First-principles data

Task: estimate the HSE06 + spin-orbit coupling result for holes in KAsOF4 (P2_1/c, No. 14) (remark: The holes are so heavy that they may hop rather than move in bands, which the calculation assumes).
Answer: max. power factor/τ (T = 300 K) 4.4 ×10¹⁰ W/(m K² s), max. power factor/τ (T = 600 K) 5.0 ×10¹⁰ W/(m K² s) and max. power factor/τ (T = 900 K) 5.7 ×10¹⁰ W/(m K² s)

Q: What does r2SCAN + spin-orbit coupling give for holes in InTa(PO4)2 (C2/m)?
A: The Seebeck coefficient S at T = 900 K and doping concentration 1e+18 cm⁻³ is 806 uV/K, the Seebeck coefficient S at T = 900 K and doping concentration 1e+19 cm⁻³ is 608 uV/K, the Seebeck coefficient S at T = 900 K and doping concentration 1e+20 cm⁻³ is 409 uV/K and the Seebeck coefficient S at T = 900 K and doping concentration 1e+21 cm⁻³ is 207 uV/K.

Task: estimate the r2SCAN+rVV10 result for the scandium bismuth selenide Sc5Bi4Se (I4/mmm, No. 139).
Answer: D(EF) with spin-orbit interaction 0.31 per eV per atom

Task: estimate the r2SCAN+rVV10 result for the strontium calcium bismuth nitride Sr2CaBiN (P4/mmm, No. 123) (T = 600 K).
Answer: a-axis κph within one 100 nm crystallite 1.4 W/m·K, κL along b in a single 100 nm grain 1.4 W/m·K and lattice thermal conductivity along the c axis within a single 100 nm grain 1.6 W/m·K

Q: What does HSE06 + spin-orbit coupling give for electron transport in barium calcium zinc antimonide BaCaZnSb2 (Cmc2_1, No. 36)?
A: The max. power factor/τ (T = 300 K) is 3.6 ×10¹⁰ W/(m K² s), the max. power factor/τ (T = 600 K) is 9.9 ×10¹⁰ W/(m K² s) and the max. power factor/τ (T = 900 K) is 18 ×10¹⁰ W/(m K² s).

Q: What does r2SCAN meta-GGA give for ZnTeO4 (Pnc2, No. 30)?
A: The C11 is 273 GPa, the C12 is 105 GPa, the C13 is 84.1 GPa, the C22 is 250 GPa, the C23 is 138 GPa and the C33 is 292 GPa.

Task: estimate the r2SCAN and r2SCAN+rVV10 result for InSb3S6 (P21/m).
Answer: frequency of the highest polar LO mode 340 cm-1

Task: estimate the r2SCAN meta-GGA result for the zinc hafnium nitride ZnHfN2 (P3m1, No. 156) (T = 600 K).
Answer: median mean free path of heat carriers 13 nm, median velocity of the phonons responsible for heat conduction 3.0 km/s and median phonon lifetime (heat-carrying modes) 3.7 ps